{"formula": "Ba6Ni5O15", "sg": "R32", "case": "temperature: 300", "xc": "Boltzmann equation in r²SCAN+U", "mean width of the phonons, as a share of their frequency, in r2SCAN+U at 300 K [%]": 6.4, "share of the lattice thermal conductivity that is tunnelling between modes at 300 K by the Boltzmann equation in r2SCAN+U [%]": 23.10}
{"formula": "AlO6SiTiTl", "sg": "#88", "case": "temperature: 300", "xc": "Boltzmann equation in r²SCAN+U", "mean width of the phonons, as a share of their frequency, in r2SCAN+U at 300 K [%]": 11.1}